Computed values

r2SCAN+rVV10 gives ScPSe (Pnma) a calculated VBM–CBM gap of 0.00 eV.
DFT-r2SCAN predicts that an interstitial H atom in Al8MgBa3 (P4/mmm) has a binding energy Eb of one inserted H atom of 0.74 eV and a ΔV_rel(H_i) of -8.7 Å³.
DFT-r2SCAN gives CuThAsP (P4/nmm) a ΔEf of -0.96 eV/atom.
r2SCAN+rVV10 gives Nd2TeS2 (P-3m1) (remark: 4f moments left out) a magnetic moment per atom of 0.00 Bohr magnetons per atom.
DFT-PBEsol gives ZrNb4Sn2Si (I4/mcm) a V/N of 18.2 Å^3/atom.
r2SCAN+rVV10 predicts that ULi4O5 (I4/m) has a density of 5.86 g/cm^3, a decomposition energy (negative if stable) of -33 meV atom⁻¹ and an atomization energy per atom of 5.41 eV/atom.
DFT-r2SCAN gives the (1 1 1) face of SnZrPt2 (Fm-3m) a specific surface energy of 0.99 J m⁻².
DFT-r2SCAN gives Rh2LuCa (Fm-3m) a density of 9.28 g/cm^3, a decomposition energy (negative if stable) of 47 meV atom⁻¹, an atomization energy per atom of 4.99 eV/atom and a DOS at the Fermi level of 0.30 per eV per atom.